r2SCAN meta-GGA run on Au₂ScMgSi₂ in Amm2, orthorhombic, Al on the Si site, 1/8 substitution finished: density of electronic states g(E) within roughly 0.4 eV on either side of the Fermi level = 0.338 states/eV per atom
r2SCAN meta-GGA run on AlNiS₂ in I4̄2d, tetragonal, Pt on the Ni site, Pt doping level: 25% (remark: doubtful: the cells may differ in a second way, such as a distortion that only some of them made, so their differences needn't come from the stated change) finished: density of electronic states g(E) within roughly 0.4 eV on either side of the Fermi level = 0.238 states/eV per atom, spin polarisation of the electronic states near the Fermi level = -79.40 %, highest spin moment of any atom = 1.065 μ_B